| Compound | Space group | System | Method | Computed band gap [eV] |
|---|---|---|---|---|
| tetragonal Mo3W2Ru | P4/mmm | on the lattice of Ta3W2Ru | hybrid DFT (HSE06) | 0.00 |
| orthorhombic SrYAgSe3 | Cmcm | - | DFT (LDA) | 1.16 |